DFT results

Crystal	Symmetry	Case	Theory	Remark	Result
Sr2MgPt2Sn3	Cm	-	WC	-	DOS near E_F (about ±0.4 eV) 0.382 states/eV per atom
Mg2VO4	Fd-3m	Cr substituting for Mg, 1 in 16	r2SCAN	doubtful: the run may have ended in a false, metastable or unconverged electronic or spin state	DOS near E_F (about ±0.4 eV) 0.290 states/eV per atom
Ca3Mg7Zn2	C2/m	-	r2SCAN	-	DOS near E_F (about ±0.4 eV) 0.553 states/eV per atom
ordered LaGa0.5Al3.5	P-4m2	neutral gallium-on-lanthanum antisite (Ga_La), 30-atom cell	PBEsol	-	DOS near E_F (about ±0.4 eV) 0.462 states/eV per atom
Co3Pd4Ni	P-6m2	silver on the palladium site (Ag_Pd) (site 2 of 2), 25% Ag	OFR2	-	DOS near E_F (about ±0.4 eV) 1.022 states/eV per atom; spin polarisation in the vicinity of the Fermi level -66.07 %; total magnetic moment per cell 7.207 μB; largest on-site spin moment 1.961 μB
Ta2W3C5	P-6m2	niobium on the tantalum site (Nb_Ta), 12.5% Nb	r²SCAN-L	-	DOS near E_F (about ±0.4 eV) 0.435 states/eV per atom
Au7Cu2	P-31m	zinc on the gold site (Zn_Au) (next to 6 Au and 6 Cu), 1 in 21	r2SCAN	-	DOS near E_F (about ±0.4 eV) 0.281 states/eV per atom
La2Pd3NiGa2	P3m1	hafnium on the lanthanum site (Hf_La) (14-fold site), 1 in 8	HSE06	-	DOS near E_F (about ±0.4 eV) 0.453 states/eV per atom
ScPtAu	I4mm	Ti substituting for Sc, 20% Ti	MS-PBEl	-	DOS near E_F (about ±0.4 eV) 0.458 states/eV per atom
NbRu2Al	Fm-3m	gallium on the aluminum site (Ga_Al), 1 in 8	rVV10	-	DOS near E_F (about ±0.4 eV) 0.113 states/eV per atom
hexagonal ScRuSi	-	gallium on the silicon site (Ga_Si) (9-fold site), 1 in 9	r²SCAN+SOC	-	DOS near E_F (about ±0.4 eV) 0.249 states/eV per atom
ordered Mg0.75Zn0.25La	P4/mmm	neutral lanthanum vacancy (V_La) (14-fold site), 32-atom cell	r²SCAN+D3(BJ)+SOC	-	DOS near E_F (about ±0.4 eV) 1.002 states/eV per atom
HfZr4Ag	P4/mmm	neutral interstitial carbon (C_i), 24-atom cell	optB88-vdW	-	DOS near E_F (about ±0.4 eV) 1.005 states/eV per atom
V3Ag2SbS6	P31m	P substituting for S (3-fold site), 1 in 18	r2SCAN	-	DOS near E_F (about ±0.4 eV) 0.574 states/eV per atom
Mn7CrCo4Ge4	P-43m	-	LDA (VWN)	doubtful	DOS near E_F (about ±0.4 eV) 0.752 states/eV per atom; spin polarisation in the vicinity of the Fermi level 48.69 %; largest on-site spin moment 2.493 μB
Ta3Nb4	I4/mmm	molybdenum on the tantalum site (Mo_Ta) (site 1 of 2), 1 in 15	PBEsol	-	DOS near E_F (about ±0.4 eV) 1.329 states/eV per atom
WMnRu2	Fm-3m	niobium on the tungsten site (Nb_W), 1 in 8	r2SCAN	-	DOS near E_F (about ±0.4 eV) 0.383 states/eV per atom; spin polarisation in the vicinity of the Fermi level 43.93 %; total magnetic moment per cell 37.59 μB; largest on-site spin moment 3.844 μB
Ba3Ga2	P4/mbm	-	r2SCAN	-	DOS near E_F (about ±0.4 eV) 1.122 states/eV per atom
Y2FeZnC	P4/mmm	Cu substituting for Fe, 1 in 6	PBEsol	-	DOS near E_F (about ±0.4 eV) 0.550 states/eV per atom
TiGaAl	I41/amd	Mn substituting for Ti, 1 in 8	HSE06	-	DOS near E_F (about ±0.4 eV) 0.312 states/eV per atom; spin polarisation in the vicinity of the Fermi level -0.24 %; total magnetic moment per cell 3.716 μB; largest on-site spin moment 4.003 μB
Ba3Pt7Pd2	C2/m	-	MVS	-	DOS near E_F (about ±0.4 eV) 0.491 states/eV per atom
Fe4GaGe3	R3	-	PBEsol	-	DOS near E_F (about ±0.4 eV) 0.853 states/eV per atom; spin polarisation in the vicinity of the Fermi level -53.33 %; largest on-site spin moment 1.408 μB
TaW2Mo2Si10	I4/mmm	antimony on the silicon site (Sb_Si) (next to 1 Mo, 5 Si and 4 W), 10% Sb	LDA (VWN)	-	DOS near E_F (about ±0.4 eV) 0.261 states/eV per atom
ordered Hf0.5Zr0.5W2	F-43m	-	optB88-vdW	-	DOS near E_F (about ±0.4 eV) 0.489 states/eV per atom
Fe2Co	P-3m1	gallium on the cobalt site (Ga_Co), 1 in 9	PBEsol	-	DOS near E_F (about ±0.4 eV) 0.799 states/eV per atom; spin polarisation in the vicinity of the Fermi level -24.83 %; total magnetic moment per cell 58.1 μB; largest on-site spin moment 2.564 μB
Ca2IrCuN	P4/mmm	neutral Cu vacancy, 30-atom cell	BEEF-vdW	-	DOS near E_F (about ±0.4 eV) 0.387 states/eV per atom
V2AlC MAX phase	-	tungsten on the vanadium site (W_V), 1 in 16	PBEsol	-	DOS near E_F (about ±0.4 eV) 0.532 states/eV per atom
MnNi3Se4	P-43m	sulfur on the selenium site (S_Se), 1 in 16	optB86b-vdW	doubtful: the average over energy may be far from the value at the Fermi level itself, and can even change the other way	DOS near E_F (about ±0.4 eV) 0.647 states/eV per atom
AuIn2	Fm-3m	Si substituting for Au, 1 in 8	r2SCAN	-	DOS near E_F (about ±0.4 eV) 0.330 states/eV per atom
Mg2LaPd	Cmcm	cadmium on the magnesium site (Cd_Mg), 1 in 12	PBEsol	-	DOS near E_F (about ±0.4 eV) 0.571 states/eV per atom
Ag9GaSn17	I4mm	-	r²SCAN+SOC	-	DOS near E_F (about ±0.4 eV) 0.368 states/eV per atom
HfVS2Se2	-	freestanding sheet	r2SCAN	-	DOS near E_F (about ±0.4 eV) 0.362 states/eV per atom; spin polarisation in the vicinity of the Fermi level 78.65 %; largest on-site spin moment 1.351 μB